[r²SCAN+rVV10 shifted to the HSE06 gap] BaC2S2O6F6 in No. 15: optical absorption edge at 1 μm⁻¹ (direct transitions only) = 8.62 eV, computed energy difference ΔE (absorption onset minus band gap) = 0.09 eV, optical absorption edge at 10 μm⁻¹ (direct transitions only) = 9.27 eV, direct optical absorption coefficient α at λ = 589 nm = 0.00 per μm, photovoltaic efficiency limit of a 0.5 μm film from direct optical transitions = 0.0 %
[r²SCAN shifted to the HSE06 gap] SrCaU2O8 in No. 166: optical absorption edge at 1 μm⁻¹ (direct transitions only) = 4.01 eV, computed energy difference ΔE (absorption onset minus band gap) = 0.34 eV, optical absorption edge at 10 μm⁻¹ (direct transitions only) = 4.02 eV, direct optical absorption coefficient α at λ = 589 nm = 0.00 per μm, photovoltaic efficiency limit of a 0.5 μm film from direct optical transitions = 0.0 %
[r²SCAN+U shifted to the HSE06 gap] Ra4CaMn2MoO12 in No. 160: optical absorption edge at 1 μm⁻¹ (direct transitions only) = 3.40 eV, computed energy difference ΔE (absorption onset minus band gap) = 0.06 eV, optical absorption edge at 10 μm⁻¹ (direct transitions only) = 3.91 eV, direct optical absorption coefficient α at λ = 589 nm = 0.00 per μm, photovoltaic efficiency limit of a 0.5 μm film from direct optical transitions = 1.7 %
[r²SCAN+rVV10 shifted to the HSE06 gap] CsErSe2 in No. 166 (remark: 4f levels left out): optical absorption edge at 1 μm⁻¹ (direct transitions only) = 3.37 eV, computed energy difference ΔE (absorption onset minus band gap) = 0.80 eV, optical absorption edge at 10 μm⁻¹ (direct transitions only) = 3.44 eV, direct optical absorption coefficient α at λ = 589 nm = 0.00 per μm, photovoltaic efficiency limit of a 0.5 μm film from direct optical transitions = 1.3 %
[r²SCAN shifted to the HSE06 gap] CuMgO2 in No. 141: optical absorption edge at 1 μm⁻¹ (direct transitions only) = 3.14 eV, computed energy difference ΔE (absorption onset minus band gap) = 0.09 eV, optical absorption edge at 10 μm⁻¹ (direct transitions only) = 3.33 eV, direct optical absorption coefficient α at λ = 589 nm = 0.00 per μm, photovoltaic efficiency limit of a 0.5 μm film from direct optical transitions = 3.3 %
[r²SCAN+rVV10 shifted to the HSE06 gap] Cs2PdCl4 in No. 123: optical absorption edge at 1 μm⁻¹ (direct transitions only) = 4.51 eV, computed energy difference ΔE (absorption onset minus band gap) = 1.16 eV, optical absorption edge at 10 μm⁻¹ (direct transitions only) = 4.82 eV, direct optical absorption coefficient α at λ = 589 nm = 0.00 per μm, photovoltaic efficiency limit of a 0.5 μm film from direct optical transitions = 0.1 %
[r²SCAN+rVV10 shifted to the HSE06 gap] C8H18N2O4 in No. 2: optical absorption edge at 1 μm⁻¹ (direct transitions only) = 7.24 eV, computed energy difference ΔE (absorption onset minus band gap) = 0.47 eV, optical absorption edge at 10 μm⁻¹ (direct transitions only) = 7.75 eV, direct optical absorption coefficient α at λ = 589 nm = 0.00 per μm, photovoltaic efficiency limit of a 0.5 μm film from direct optical transitions = 0.0 %
[r²SCAN+U+rVV10 shifted to the HSE06 gap] K3Mn2GeCl9 in P-3m1: optical absorption edge at 1 μm⁻¹ (direct transitions only) = 4.13 eV, computed energy difference ΔE (absorption onset minus band gap) = 0.35 eV, optical absorption edge at 10 μm⁻¹ (direct transitions only) = 4.26 eV, direct optical absorption coefficient α at λ = 589 nm = 0.00 per μm, photovoltaic efficiency limit of a 0.5 μm film from direct optical transitions = 0.0 %
[r²SCAN+rVV10 shifted to the HSE06 gap] PbS2O3 in No. 61: optical absorption edge at 1 μm⁻¹ (direct transitions only) = 4.81 eV, computed energy difference ΔE (absorption onset minus band gap) = 0.04 eV, optical absorption edge at 10 μm⁻¹ (direct transitions only) = 4.97 eV, direct optical absorption coefficient α at λ = 589 nm = 0.00 per μm, photovoltaic efficiency limit of a 0.5 μm film from direct optical transitions = 0.0 %
[r²SCAN shifted to the HSE06 gap] LiLuW2O8 in No. 13: optical absorption edge at 1 μm⁻¹ (direct transitions only) = 5.28 eV, computed energy difference ΔE (absorption onset minus band gap) = 0.17 eV, optical absorption edge at 10 μm⁻¹ (direct transitions only) = 5.33 eV, direct optical absorption coefficient α at λ = 589 nm = 0.00 per μm, photovoltaic efficiency limit of a 0.5 μm film from direct optical transitions = 0.0 %
[r²SCAN+rVV10 shifted to the HSE06 gap] (H3O)2ZrF6 in No. 15: optical absorption edge at 1 μm⁻¹ (direct transitions only) = 8.69 eV, computed energy difference ΔE (absorption onset minus band gap) = 0.01 eV, optical absorption edge at 10 μm⁻¹ (direct transitions only) = 9.11 eV, direct optical absorption coefficient α at λ = 589 nm = 0.00 per μm, photovoltaic efficiency limit of a 0.5 μm film from direct optical transitions = 0.0 %
[r²SCAN+rVV10 shifted to the HSE06 gap] Cs2Nb3O5Cl7 in No. 15: optical absorption edge at 1 μm⁻¹ (direct transitions only) = 3.79 eV, computed energy difference ΔE (absorption onset minus band gap) = 0.08 eV, optical absorption edge at 10 μm⁻¹ (direct transitions only) = 4.01 eV, direct optical absorption coefficient α at λ = 589 nm = 0.00 per μm, photovoltaic efficiency limit of a 0.5 μm film from direct optical transitions = 0.3 %
[r²SCAN shifted to the HSE06 gap] Bi3O4F in R-3m: optical absorption edge at 1 μm⁻¹ (direct transitions only) = 3.47 eV, computed energy difference ΔE (absorption onset minus band gap) = 0.12 eV, optical absorption edge at 10 μm⁻¹ (direct transitions only) = 4.15 eV, direct optical absorption coefficient α at λ = 589 nm = 0.00 per μm, photovoltaic efficiency limit of a 0.5 μm film from direct optical transitions = 1.2 %
[r²SCAN shifted to the HSE06 gap] Th(TeO3)2 in No. 14: optical absorption edge at 1 μm⁻¹ (direct transitions only) = 5.09 eV, computed energy difference ΔE (absorption onset minus band gap) = 0.06 eV, optical absorption edge at 10 μm⁻¹ (direct transitions only) = 5.39 eV, direct optical absorption coefficient α at λ = 589 nm = 0.00 per μm, photovoltaic efficiency limit of a 0.5 μm film from direct optical transitions = 0.0 %
[r²SCAN+U shifted to the HSE06 gap] Fe2WO6 in No. 58: optical absorption edge at 1 μm⁻¹ (direct transitions only) = 3.51 eV, computed energy difference ΔE (absorption onset minus band gap) = 0.33 eV, optical absorption edge at 10 μm⁻¹ (direct transitions only) = 3.74 eV, direct optical absorption coefficient α at λ = 589 nm = 0.00 per μm, photovoltaic efficiency limit of a 0.5 μm film from direct optical transitions = 1.3 %
[r²SCAN shifted to the HSE06 gap] Al4SnS7 in No. 7: optical absorption edge at 1 μm⁻¹ (direct transitions only) = 3.95 eV, computed energy difference ΔE (absorption onset minus band gap) = 0.27 eV, optical absorption edge at 10 μm⁻¹ (direct transitions only) = 4.03 eV, direct optical absorption coefficient α at λ = 589 nm = 0.00 per μm, photovoltaic efficiency limit of a 0.5 μm film from direct optical transitions = 0.1 %
[r²SCAN shifted to the HSE06 gap] Ba3Hf2ZrO9 in P-3m1: optical absorption edge at 1 μm⁻¹ (direct transitions only) = 5.23 eV, computed energy difference ΔE (absorption onset minus band gap) = 0.24 eV, optical absorption edge at 10 μm⁻¹ (direct transitions only) = 5.85 eV, direct optical absorption coefficient α at λ = 589 nm = 0.00 per μm, photovoltaic efficiency limit of a 0.5 μm film from direct optical transitions = 0.0 %
[r²SCAN shifted to the HSE06 gap] γ0-Li2ZnSiO4: optical absorption edge at 1 μm⁻¹ (direct transitions only) = 6.22 eV, computed energy difference ΔE (absorption onset minus band gap) = 0.38 eV, optical absorption edge at 10 μm⁻¹ (direct transitions only) = 6.83 eV, direct optical absorption coefficient α at λ = 589 nm = 0.00 per μm, photovoltaic efficiency limit of a 0.5 μm film from direct optical transitions = 0.0 %
[r²SCAN shifted to the HSE06 gap] BiGa2OF7 in No. 44: optical absorption edge at 1 μm⁻¹ (direct transitions only) = 6.02 eV, computed energy difference ΔE (absorption onset minus band gap) = 0.02 eV, optical absorption edge at 10 μm⁻¹ (direct transitions only) = 6.13 eV, direct optical absorption coefficient α at λ = 589 nm = 0.00 per μm, photovoltaic efficiency limit of a 0.5 μm film from direct optical transitions = 0.0 %
[r²SCAN+rVV10 shifted to the HSE06 gap] NaAcCl4 in I41/amd: optical absorption edge at 1 μm⁻¹ (direct transitions only) = 6.43 eV, computed energy difference ΔE (absorption onset minus band gap) = 0.59 eV, optical absorption edge at 10 μm⁻¹ (direct transitions only) = 6.92 eV, direct optical absorption coefficient α at λ = 589 nm = 0.00 per μm, photovoltaic efficiency limit of a 0.5 μm film from direct optical transitions = 0.0 %
[r²SCAN shifted to the HSE06 gap] Rb2KPb2F7 in No. 12: optical absorption edge at 1 μm⁻¹ (direct transitions only) = 5.74 eV, computed energy difference ΔE (absorption onset minus band gap) = 0.84 eV, optical absorption edge at 10 μm⁻¹ (direct transitions only) = 5.80 eV, direct optical absorption coefficient α at λ = 589 nm = 0.00 per μm, photovoltaic efficiency limit of a 0.5 μm film from direct optical transitions = 0.0 %
[r²SCAN+rVV10 shifted to the HSE06 gap] Rb2CoTe2 in No. 72: optical absorption edge at 1 μm⁻¹ (direct transitions only) = 2.82 eV, computed energy difference ΔE (absorption onset minus band gap) = 0.00 eV, optical absorption edge at 10 μm⁻¹ (direct transitions only) = 2.83 eV, direct optical absorption coefficient α at λ = 589 nm = 0.00 per μm, photovoltaic efficiency limit of a 0.5 μm film from direct optical transitions = 6.8 %
[r²SCAN+U shifted to the HSE06 gap] FeGeF6 in No. 2: optical absorption edge at 1 μm⁻¹ (direct transitions only) = 4.84 eV, computed energy difference ΔE (absorption onset minus band gap) = 1.27 eV, optical absorption edge at 10 μm⁻¹ (direct transitions only) = 7.79 eV, direct optical absorption coefficient α at λ = 589 nm = 0.00 per μm, photovoltaic efficiency limit of a 0.5 μm film from direct optical transitions = 0.0 %
[r²SCAN+rVV10 shifted to the HSE06 gap] LiSbO2 in No. 14: optical absorption edge at 1 μm⁻¹ (direct transitions only) = 4.34 eV, computed energy difference ΔE (absorption onset minus band gap) = 0.17 eV, optical absorption edge at 10 μm⁻¹ (direct transitions only) = 4.43 eV, direct optical absorption coefficient α at λ = 589 nm = 0.00 per μm, photovoltaic efficiency limit of a 0.5 μm film from direct optical transitions = 0.0 %
[r²SCAN shifted to the HSE06 gap] InAlO3 in No. 194: optical absorption edge at 1 μm⁻¹ (direct transitions only) = 4.40 eV, computed energy difference ΔE (absorption onset minus band gap) = 0.34 eV, optical absorption edge at 10 μm⁻¹ (direct transitions only) = 5.53 eV, direct optical absorption coefficient α at λ = 589 nm = 0.00 per μm, photovoltaic efficiency limit of a 0.5 μm film from direct optical transitions = 0.0 %
[r²SCAN+U shifted to the HSE06 gap] HgCrF5 in C2/c: optical absorption edge at 1 μm⁻¹ (direct transitions only) = 4.42 eV, computed energy difference ΔE (absorption onset minus band gap) = 0.51 eV, optical absorption edge at 10 μm⁻¹ (direct transitions only) = 6.07 eV, direct optical absorption coefficient α at λ = 589 nm = 0.00 per μm, photovoltaic efficiency limit of a 0.5 μm film from direct optical transitions = 0.0 %
[r²SCAN+rVV10 shifted to the HSE06 gap] C8H4FN3O3 in P-1: optical absorption edge at 1 μm⁻¹ (direct transitions only) = 3.22 eV, computed energy difference ΔE (absorption onset minus band gap) = 0.13 eV, optical absorption edge at 10 μm⁻¹ (direct transitions only) = 3.31 eV, direct optical absorption coefficient α at λ = 589 nm = 0.00 per μm, photovoltaic efficiency limit of a 0.5 μm film from direct optical transitions = 2.6 %
[r²SCAN+rVV10 shifted to the HSE06 gap] C8H8Cd2N16 in P21/c: optical absorption edge at 1 μm⁻¹ (direct transitions only) = 2.75 eV, computed energy difference ΔE (absorption onset minus band gap) = 0.01 eV, optical absorption edge at 10 μm⁻¹ (direct transitions only) = 2.83 eV, direct optical absorption coefficient α at λ = 589 nm = 0.00 per μm, photovoltaic efficiency limit of a 0.5 μm film from direct optical transitions = 6.4 %
[r²SCAN+U+rVV10 shifted to the HSE06 gap] Ni2Ge(BO3)2 in R-3: optical absorption edge at 1 μm⁻¹ (direct transitions only) = 4.03 eV, computed energy difference ΔE (absorption onset minus band gap) = 0.04 eV, optical absorption edge at 10 μm⁻¹ (direct transitions only) = 4.15 eV, direct optical absorption coefficient α at λ = 589 nm = 0.00 per μm, photovoltaic efficiency limit of a 0.5 μm film from direct optical transitions = 0.0 %
[r²SCAN+rVV10 shifted to the HSE06 gap] C6H5O3N in No. 11: optical absorption edge at 1 μm⁻¹ (direct transitions only) = 3.87 eV, computed energy difference ΔE (absorption onset minus band gap) = 0.21 eV, optical absorption edge at 10 μm⁻¹ (direct transitions only) = 4.16 eV, direct optical absorption coefficient α at λ = 589 nm = 0.00 per μm, photovoltaic efficiency limit of a 0.5 μm film from direct optical transitions = 0.1 %
[r²SCAN shifted to the HSE06 gap] Cd2ClF3 in No. 63: optical absorption edge at 1 μm⁻¹ (direct transitions only) = 4.95 eV, computed energy difference ΔE (absorption onset minus band gap) = 0.61 eV, optical absorption edge at 10 μm⁻¹ (direct transitions only) = 5.79 eV, direct optical absorption coefficient α at λ = 589 nm = 0.00 per μm, photovoltaic efficiency limit of a 0.5 μm film from direct optical transitions = 0.0 %
[r²SCAN shifted to the HSE06 gap] Y3TiO5(OH)3 in P21/m: optical absorption edge at 1 μm⁻¹ (direct transitions only) = 5.82 eV, computed energy difference ΔE (absorption onset minus band gap) = 0.03 eV, optical absorption edge at 10 μm⁻¹ (direct transitions only) = 6.10 eV, direct optical absorption coefficient α at λ = 589 nm = 0.00 per μm, photovoltaic efficiency limit of a 0.5 μm film from direct optical transitions = 0.0 %